Calculated properties

PET-OMat-S (machine-learned potential) gives SrCaPb2TeSe2S (Pm, No. 6) a speed of sound (shear waves, polycrystal) of 2.030 km s⁻¹ and a ΘD (elastic) of 215.3 K.
SevenNet-0 (machine-learned potential) gives HfNb4Mo (Amm2, No. 38) a speed of sound (shear waves, polycrystal) of 1.047 km s⁻¹ and a ΘD (elastic) of 135.1 K.
GGA-PBEsol gives Fe4PdPt3 (I4/mmm, No. 139) a speed of sound (shear waves, polycrystal) of 2.703 km s⁻¹ and a ΘD (elastic) of 378.7 K.
GGA-PBEsol gives Cs4Ca2MgZnAs4 (I-42m, No. 121) a speed of sound (shear waves, polycrystal) of 1.760 km s⁻¹ and a ΘD (elastic) of 183.5 K.
PET-MAD-S 1.6 (machine-learned potential) gives Nb4MoWC2N4 (Cm, No. 8) a speed of sound (shear waves, polycrystal) of 4.416 km s⁻¹ and a ΘD (elastic) of 657.5 K.
PET-OMat-S (machine-learned potential) gives TaV3Rh4 (I4/mmm, No. 139) a speed of sound (shear waves, polycrystal) of 2.891 km s⁻¹ and a ΘD (elastic) of 396.6 K.
GGA-PBEsol gives In4AlP5 (I-4m2) a speed of sound (shear waves, polycrystal) of 2.802 km s⁻¹ and a ΘD (elastic) of 321.3 K.
SevenNet-l3i5+D3(BJ) (machine-learned potential) gives Cs2Rb2Li2BiSb (Pm, No. 6) (remark: doubtful: it relaxed to a cell whose proportions differ from the given one's by over 8%) a speed of sound (shear waves, polycrystal) of 1.353 km s⁻¹ and a ΘD (elastic) of 131.1 K.
GGA-PBEsol predicts that TiMoGe (Pmm2, No. 25) has a speed of sound (shear waves, polycrystal) of 3.074 km s⁻¹ and a ΘD (elastic) of 413.4 K.
PET-OMat-S (machine-learned potential) predicts that W2Cr3Mo (Amm2, No. 38) has a speed of sound (shear waves, polycrystal) of 3.027 km s⁻¹ and a ΘD (elastic) of 418.8 K.
PET-OMAD-S (machine-learned potential) gives MgCdSi2Sb3As (P1) a speed of sound (shear waves, polycrystal) of 2.103 km s⁻¹ and a ΘD (elastic) of 230.7 K.
GGA-PBEsol gives PtPdAgIn (Pmmm) a speed of sound (shear waves, polycrystal) of 2.169 km s⁻¹ and a ΘD (elastic) of 286.0 K.
r²SCAN gives BaLi2SiTe3Se (Cm, No. 8) a speed of sound (shear waves, polycrystal) of 1.857 km s⁻¹ and a ΘD (elastic) of 197.7 K.
GGA-PBEsol gives IrAl2 (Immm, No. 71) a speed of sound (shear waves, polycrystal) of 3.508 km s⁻¹ and a ΘD (elastic) of 480.9 K.
GGA-PBEsol predicts that LiAgLuBiTe4 (P2/m, No. 10) has a speed of sound (shear waves, polycrystal) of 1.662 km s⁻¹ and a ΘD (elastic) of 182.9 K.
GGA-PBEsol predicts that Fe2Pd3Au (P4/mmm) has a speed of sound (shear waves, polycrystal) of 2.347 km s⁻¹ and a ΘD (elastic) of 324.9 K.
GGA-PBEsol predicts that In2Al2P3Sb (Pmm2, No. 25) has a speed of sound (shear waves, polycrystal) of 2.813 km s⁻¹ and a ΘD (elastic) of 320.4 K.
HSE06+D3(BJ) gives Lu3ScC2F4 (Cm, No. 8) a speed of sound (shear waves, polycrystal) of 2.321 km s⁻¹ and a ΘD (elastic) of 316.7 K.
PET-OMAD-S (machine-learned potential) predicts that Mg4CuAg3Sb4 (P-43m, No. 215) has a speed of sound (shear waves, polycrystal) of 1.785 km s⁻¹ and a ΘD (elastic) of 214.1 K.
SevenNet-l3i5 (machine-learned potential) gives HfZrTaNbGe2 (C2/c, No. 15) a speed of sound (shear waves, polycrystal) of 2.143 km s⁻¹ and a ΘD (elastic) of 271.1 K.
PET-OMAD-S (machine-learned potential) predicts that PtRhCuAl3 (I4/mmm, No. 139) (remark: doubtful: it relaxed to a cell whose proportions differ from the given one's by over 8%) has a speed of sound (shear waves, polycrystal) of 2.253 km s⁻¹ and a ΘD (elastic) of 318.2 K.
GGA-PBEsol predicts that Cs2PdSe2 (Immm, No. 71) has a speed of sound (shear waves, polycrystal) of 1.398 km s⁻¹ and a ΘD (elastic) of 148.2 K.
LDA predicts that Cd3SSeTe (Cm, No. 8) has a speed of sound (shear waves, polycrystal) of 1.717 km s⁻¹ and a ΘD (elastic) of 189.0 K.
GGA-PBEsol predicts that ordered In0.5Al0.5S (Cc, No. 9) has a speed of sound (shear waves, polycrystal) of 2.349 km s⁻¹ and a ΘD (elastic) of 273.2 K.